Computed values

According to DFT (LDA), InGaAsSb in P3m1, No. 156 (shear strain of +3% between the [0001] and [1-100] directions) (remark: without LO-TO splitting) has a highest zone-center phonon of 246 cm⁻¹.